Computed values

Crystal & Space group & System & Functional & Remark & Result \\
\hline
Ag$_{2}$PbGeS$_{4}$ & Ama2 & - & r2SCAN+SOC & The undoped crystal's own electrons and holes change the coefficient by 10 μV/K or more up to 10¹⁸ per cm³ at 900 K, and the second set's often at heavier doping and lower temperature too. Those values hang on the gap, and on giving electrons and holes the same relaxation time. r2SCAN usually makes a gap too narrow & undoped Seebeck coefficient (600 K) 2 μV/K \\
MnCoAlSi & Pmmm & - & r2SCAN+SOC & - & magnetic anisotropy constant 0.0038 MJ/m³; magnetic anisotropy energy 0.0005 meV per magnetic atom \\
BaSrAuGeSi$_{2}$ & Fmmm & 197Au Mössbauer parameters & r²SCAN & - & quadrupole splitting (Au) 4.05 mm/s; field gradient Vzz (Au) 35.7 ×10²¹ V/m²; field gradient's asymmetry (Au) 0.65 \\
Zr$_{4}$RuIr$_{3}$ & I4/mmm & - & r²SCAN & - & quadrupole coupling size (Ru) 12.7 MHz; highest NQR line (Ru) 3.80 MHz \\
MgPSeS$_{2}$ & C2/m & - & r2SCAN+rVV10 & - & rms displacement at 298 K (Se, a) 0.089 Å; rms displacement at 298 K (Se, b) 0.110 Å; rms displacement at 298 K (Se, c) 0.110 Å; rms displacement at 298 K (S, a) 0.104 Å; rms displacement at 298 K (S, b) 0.094 Å; rms displacement at 298 K (S, c) 0.121 Å \\
Mg$_{2}$Hf$_{2}$Ir$_{3}$ & R$\bar{3}$m & - & r²SCAN & - & field gradient Vzz (Hf) 21.2 ×10²¹ V/m² \\
3R-MoSe2 & R3m & Mo on Se's site, site 3a at 0 0 0.42 & HSE06 & - & transition level above valence band (+1/0) 0.10 eV; transition level below conduction band (+1/0) 1.31 eV; transition level above valence band (0/-1) 0.64 eV; transition level below conduction band (0/-1) 0.77 eV \\
Rh4Pt4In & I4/mmm & - & r²SCAN & - & field gradient Vzz (Rh) -0.43 ×10²¹ V/m²; field gradient's asymmetry (Rh) 0.69; field gradient Vzz (Pt) 3.51 ×10²¹ V/m²; field gradient's asymmetry (Pt) 0.78 \\